We ran ωB97M-V//r2SCAN+rVV10 on SiH3(NEt2) adsorbed on Si(100)-(2×1), with one OH and one H on each dimer, and every OH on the same side of the row (not dissociated, surface concentration 0.85E14 cm-2) (remark: not checked against measurements) and found that its adsorption energy (negative if bound) is -0.68 eV.

We ran r2SCAN+rVV10 on rev-vdW-DF2 geometries on an ordered monolayer of the amine C18H39N (R-NH2 → RNH2*, R = octadecyl) on clean (001) surface of monoclinic WO3 (remark: this kind of calculation missed its lab check) and found that its packing density with the lowest energy per molecule (out of 1.84 and 3.69) is 3.69 molecules/nm².